With r²SCAN, we obtain for Y₂Ni₂CGe₂ (C2/m) (at 16 GPa) a volume of 14.6 Å³/atom. With r2SCAN+SOC, we obtain for Hf₃Nb₃Pt₂ (Pmm2) a volume of 18.2 Å³/atom. Calculations on Zr₂Ni₂Cu (C2/c) with HISS yield a volume of 15.4 Å³/atom. Calculations on Pb₂SnI₆ (R3̄m) with rev-vdW-DF2 yield a volume of 41.9 Å³/atom.